When SnSrTi2O6 in P4/mmm is calculated with GW (G0W0@PBE), the calculated smallest direct gap is 3.000 eV.

When MoSTe in R3m is calculated with r²SCAN, the calculated smallest direct gap is 1.445 eV.